Calculated properties

Al_In near the a-HfO₂/a-In₂O₃ interface, at a depth of 3.0 Å in amorphous In₂O₃ from interface 1 by HISS (remark: one site in one model; the glass itself may hold the carrier; the same calculation in HSE06 missed its lab check) => +2/0 CTL referenced to the VBM of amorphous In₂O₃ 2.05 eV